Calculated properties

formula & space group & method & magnetic moment [μB/atom] \\
\hline
hexagonal H3 N1 O6 Sr2 & P$\bar{6}$2m & DFT (r2SCAN) & 0.00 \\
tetragonal Be3 Pt4 & P4/mmm & DFT (r2SCAN) & 0.00 \\
ScTaC2 & Fd-3m & DFT (r2SCAN) & 0.00 \\
hexagonal As1 Na6 Sn1 & P$\bar{6}$m2 & DFT (r2SCAN) & 0.00 \\
CaTh2N2F4 & I4/mmm & DFT (r2SCAN) & 0.00 \\
rhombohedral La2 Sb1 Te1 & R$\bar{3}$m & DFT (PBEsol) & 0.00 \\
monoclinic Bi1 H1 Li2 O3 & Pm & r2SCAN+D4 & 0.00 \\
monoclinic Ca1 O4 Rb2 Sn1 & P2/m & DFT (r2SCAN) & 0.00 \\